Computed values

Formula; Symmetry; Functional; Result
Al₂RhTa; P4/mmm, #123; r²SCAN; "mean Bader charge (Ta) -0.28 e; mean Bader charge (Rh) -2.46 e; mean Bader charge (Al) 1.37 e"
InZnAu₄Sr; I4̄m2, #119; r²SCAN; "width of hyperbolic range 0.00 eV; mean interband ε2 from 800 to 2500 nm 45"